DFT results

With LAK on r2SCAN geometries, we obtain for an O atom (bonded to 3 In and 1 Zn at 1.90 to 2.24 Å) in amorphous InGaZnO4 with a low mass density of 4.75 g cm⁻³ (quenched sample no. 6, free of defects) (remark: such values missed their lab check; a learned potential made the glass) a ¹⁷O C_Q of 1.82 MHz.

With r2SCAN-D4//PBE0-D3(BJ), we obtain for the gas-phase reaction GeMe3(vinyl) → GeMe3 + vinyl (remark: not checked against measurements) a DH_298 (bond dissociation enthalpy) of 341.5 kJ mol⁻¹.

Calculations on Al0.67Sc0.33N, layered hexagonal, buckling suppressed by constraint, Ga dopant on 16.7% of cation sites (in-plane cell vectors of the wurtzite phase's (0001) plane scaled by +3% biaxial strain, one special quasi-random Al24Sc16Ga8N48 cell) with DFT (LDA) (remark: not checked against measurements) yield a lattice parameter a of 3.347 Å and a unit-cell edge c of 4.367 Å.

Calculations on As on Si's site next to B on Si's site in α-quartz SiO2 (P3221) (in its lowest form at each charge) with hybrid DFT (HSE06) (remark: not checked against measurements) yield a defect relaxation volume for q = 0 of -13.6 Å3, a biaxial strain coefficient of the formation energy, (001) plane, tensile strain positive, charge state q = 0 of 54 meV/%, a strain derivative of the defect formation energy for uniaxial stress along [100] (tensile strain positive), charge state 0, minimum over defect orientations of 14 meV/% and a dE_f/dε for uniaxial stress ∥ [100] (ε > 0 in tension, q = 0, max. over orientations) of 44 meV/%.

With optB88-vdW//rev-vdW-DF2, we obtain for an adlayer of ScCp on Al/Sc-terminated Al3Sc(111) (A = 2.03 nm²) (remark: not checked against measurements; the surface itself rearranges; at best metastable in rev-vdW-DF2) an average formation energy per adsorbate with respect to solid Sc, CH4 gas and H2 gas, 4.9 adsorbates/nm² of 3.97 eV.

Calculations on gaseous SiH3(NiPr2)⁺ (doublet, cation of: (diisopropylamino)silane (DIPAS)) with ωB97X-D3(BJ) yield a vibrational zero-point energy of 6.038 eV.

Calculations on the Si vacancy on Pt-terminated I4/mmm Pt2Si(101) (ideal bulk truncation, energetically most favorable termination) with r2SCAN + transition-state theory with r2SCAN vibrations (remark: this method missed its lab check on pure metals' adatoms; a lower path may exist; this ideal face wouldn't be stable in equilibrium) yield a log10 of the defect diffusion coefficient along [010] in cm²/s at 300 °C of -19.0, a log10(δD_s / cm³ s⁻¹) at 100 °C along [010], stoichiometric crystal of -59.5, a log10(δD_s / cm³ s⁻¹) at 300 °C along [010], stoichiometric crystal of -41.3 and a log10(δD_s / cm³ s⁻¹) at 400 °C along [010], stoichiometric crystal of -36.3.

Calculations on a Zn atom (bonded to 5 O; to 4 O without the defect; 3.86 Å from the defect) at an O vacancy holding one H (charge -1; as H on metal; the missing O was bonded to 2 Ga and 2 Zn; nearest metals Ga at 1.8 Å, Ga at 2.2 Å, Zn at 2.4 Å, Zn at 2.6 Å and Zn at 2.9 Å) in amorphous In-Ga-Zn oxide (In:Ga:Zn = 1:3:6) with LAK on r2SCAN geometries (remark: such values missed their lab check; a learned potential made the glass; metals trap two of the electrons, and in HSE06 such forms are almost never as stable as charge +1) yield a nuclear quadrupole coupling constant C_Q of ⁶⁷Zn of 19.3 MHz.